Ta3Mn4Al (P4/mmm) was studied in r2SCAN meta-GGA, where its total spin moment (SOC included) equals 5.58 μB per formula unit.